Computed values

When the etch step *Ga + *PH2 + HF(g) → *Ga-F + PH3(g) (HF turning PH2 into PH3; once the site has reacted with 2 HF) on pristine GaP(110) (1.25 nm² slab model) is calculated with HSE06-D3(BJ)//r²SCAN+rVV10 (remark: its k-points omit Γ, so the gap may be too wide), the theoretical gap of the thin slab with its surface states (before the step) is 2.31 eV, the highest occupied level of the slab (before the step, relative to vacuum) is -6.04 eV, the lowest unoccupied level of the slab (before the step, relative to vacuum) is -3.74 eV, the theoretical gap of the thin slab with its surface states (after the step, with any gaseous product gone) is 2.32 eV, the highest occupied level of the slab (after the step, with any gaseous product gone, relative to vacuum) is -6.50 eV and the lowest unoccupied level of the slab (after the step, with any gaseous product gone, relative to vacuum) is -4.18 eV.
We ran r²SCAN+rVV10 on a free-standing (100) film of 4 cation layers cut from cubic (fluorite, Fm-3m) CeO2 (bare) (remark: not checked against measurements; the k-mesh can miss a band edge) and found that its electron affinity (from the bulk band edge, mean of both faces) is 5.34 eV.
When gaseous MgCl(NEtMe) (name: chloro(ethylmethylamido)magnesium) is calculated with binary-encounter-Bethe (BEB) theory on Hartree-Fock orbitals with an ωB97M-V threshold (remark: this method missed its lab check), the peak total electron-impact ionization cross section is 16.2 Å².
When the TS of the protolysis Ti(CH3)Cl3(g) + HI(g) → Ti(CH3)Cl2I(g) + HCl(g) (singlet-state reaction) is calculated with ωB97X-D3(BJ), the Ti-Cl distance (breaking bond) is 2.42 Å, the Ti-Cl Mayer bond order (breaking bond) is 0.72, the H-I distance (breaking bond) is 1.76 Å, the H-I Mayer bond order (breaking bond) is 0.63, the Ti-I distance (forming bond) is 2.84 Å and the Ti-I Mayer bond order (forming bond) is 0.61.
We ran PBE0-D3(BJ)/SMD//B3LYP-D4 on the aqueous reaction HOCl + H16Si10 (SMILES [SiH2]1[SiH]2[SiH2][SiH]3[SiH2][SiH]1[SiH2][SiH]([SiH2]2)[SiH2]3) → HCl + H16OSi10 (SMILES O1[SiH2][SiH]2[SiH2][SiH]3[SiH2][SiH]1[SiH2][SiH]([SiH2]2)[SiH2]3) (undissociated molecules at 1 mol/L in pure water, no explicit solvent) (remark: checked against only a few measurements) and found that its Gibbs energy of reaction at 25 °C is -354.9 kJ/mol.
We ran RPBE on r²SCAN+rVV10 geometries on a shorted capacitor of polar (Pca21) ZrO2 (001) between Ti-ended TiN(111) electrodes (8 cation planes thick, rock-salt TiN strained to fit the film, abrupt single-domain model, polarization counted from cubic fluorite, with 1/2 O removed for each outermost cation at its top interface) (remark: not checked against measurements) and found that its energy difference between the polarities (polarized up minus down) is 0.08 J/m².
When the band of the symmetric C-H stretch of CH3 bonded to Si (3 modes per cell) at the reacting site after the step N-H* + SiMe3(NMe2) → N-SiMe3* + HNMe2 on β-Si3N4(10-10) with 4.5 NH2 and 4.5 NH per nm² (1.3 nm² cell) is calculated with HSE06-D3(BJ) (remark: the product may have lower forms), the mean length of the stretching bonds is 1.094 Å.
We ran DFT-HSE06 on fluorine interstitial close to the amorphous Al2O3/amorphous InGaZn4O7 interface (distance to interface 1 = 5.3 Å, in a-Al2O3, CN(Al) = 2 at q = +1, CN(Al) = 1 at q = -1) (remark: one site in one model; includes a wider rearrangement of the stack; involves a charge at which the stack's own anions bond to each other; its depth differs with its charge; this method missed its lab check) and found that its effective correlation energy U (charge 0) is -0.05 eV.
When SiH3CH3* → CH3* + SiH3* on tetragonal WSi2(112) (Si-terminated) with 6.4 Br/nm² preadsorbed (lateral cell area: 1.24 nm²) is calculated with optB88-vdW//rev-vdW-DF2 (remark: the same calculation in rev-vdW-DF2 missed its lab check on clean surfaces' barriers; the surface itself rearranges; the layer has a lower arrangement that the search missed; the layer rearranges into a higher form than its reference, and a lower one may exist; only an estimate, as no saddle converged), the activation barrier from the adsorbed reactant is 2.34 eV.
When the reaction Al(CH3)3Cl* + MoCl4* → Al(CH3)2Cl* + Mo(CH3)Cl4* on Mo(111) is calculated with rev-vdW-DF2 (remark: this method missed its lab check; the path may rise further; the barrier may be far too high, as the path may not begin at the reactant's lowest pose; only an estimate, as no saddle converged; further bonds break past the saddle), the activation barrier from the separately adsorbed reactants is 0.58 eV.
We ran optB86b-vdW on a bilayer of SnSSe (S-Sn-Se from the bottom) on PtSe2 in AbC BaC stacking (sites lettered from the bottom, anions in capitals, strained to a common lattice) (remark: not checked against measurements) and found that its valence band maximum relative to the vacuum above is -5.564 eV and its conduction band minimum relative to the vacuum above is -5.216 eV.
We ran G0W0@ωB97X-D3(BJ)//ωB97X-D3(BJ) on gaseous Nb(iPr)Cl4 (name: tetrachloro(isopropyl)niobium) (remark: not checked against measurements) and found that its binding energy of occupied level 1 (counted from the highest, with levels of like energy grouped) is 10.1 eV, its binding energy of occupied level 2 (counted from the highest, with levels of like energy grouped) is 11.0 eV, its binding energy of occupied level 3 (counted from the highest, with levels of like energy grouped) is 11.4 eV, its binding energy of occupied level 4 (counted from the highest, with levels of like energy grouped) is 12.0 eV, its binding energy of occupied level 5 (counted from the highest, with levels of like energy grouped) is 12.2 eV and its binding energy of occupied level 6 (counted from the highest, with levels of like energy grouped) is 12.8 eV.
We ran r²SCAN + T-matrix and Boltzmann transport on F_C in 3C-silicon carbide (charge state +2, 1 unpaired electron, free-carrier scattering neglected, defect concentration 1 × 10²⁰ cm⁻³) (remark: this method missed its lab check on dopants that give free carriers; leaves out scattering by the defect's spin or reorientation; may not be converged in the phonon mesh; rough, as an atom is too loosely held to be harmonic) and found that its lattice thermal conductivity at 300 K (with only the defect's mass change) is 487 W/(m K).
We ran r²SCAN+rVV10 on monoclinic (P21/c) Hf0.5Zr0.5O2 with Al on 6.25% of the cation sites and P on 6.25% of the cation sites (stress-free, one quasi-random Hf14Zr14Al2P2O64 cell) (remark: not checked against measurements; a more distorted form of the stress-free monoclinic phase is lower) and found that its mean optical permittivity is 4.49.
We ran RPBE//rev-vdW-DF2 on Rh(chd)(ads) + O(ads) → Rh(cyclo[CH2CHCHCHCHCH])(ads) + OH(ads) on Rh(100) (chd: 1,3-cyclohexadiene) (remark: this method puts whole depositions too far uphill; a bond is so stretched that an adsorbate may be little more than its pieces) and found that its reaction energy (each species adsorbed separately) is -0.36 eV.
We ran DFT-HSE06 on N on O's site next to N on O's site in HfSiO4 (space group I41/amd) (charge -1, spin 1/2, about C1 symmetry, nucleus: O with 1 Si at 1.63 Å and 2 Hf at 2.12 to 2.25 Å, 2.81 Å from the atom with the most spin) (remark: this charge is never the stable one; the sign means little, as η is near 1) and found that its quadrupole coupling eQVzz/h of ¹⁷O is -2.73 MHz and its field-gradient asymmetry η is 1.